DFT results

When a shorted capacitor of wurtzite ZnO (0001) between Zr-ended ZrN(111) electrodes (8 cation planes thick, rock-salt ZrN strained to fit the film, single domain) is calculated with r2SCAN+rVV10 (remark: not checked against measurements; an interface reacted; sensitive to the k-mesh; a band edge is near the Fermi level in r2SCAN+rVV10, so carriers may spill into the film), the electric displacement field in the film's middle is 84.6 μC/cm².
We ran r2SCAN+rVV10 on a shorted capacitor of tetragonal (P4mm) BaTiO3 (001) on SrO-ended SrRuO3(001) and under SrO-ended SrVO3(001) (17 cation planes thick, ending in TiO2, cubic perovskite SrRuO3 and cubic perovskite SrVO3 strained to fit the film, abrupt single-domain model, polarized away from the top interface) (remark: not checked against measurements; sensitive to spin; a band edge is near the Fermi level in r2SCAN+rVV10, so carriers may spill into the film) and found that its electric displacement field in the film's middle is 29.5 μC/cm².